Mg₂C₃ (C2/m, No. 12), under biaxial strain of +1.5% in the (100) plane / HISS / lowest zone-center optical phonon frequency (negative if imaginary) 224.7 cm-1
Al₂TiHf (P4/mmm, No. 123), under +4.5% shear between [001] and [110] / DFT-PBEsol / lowest zone-center optical phonon frequency (negative if imaginary) 203.7 cm-1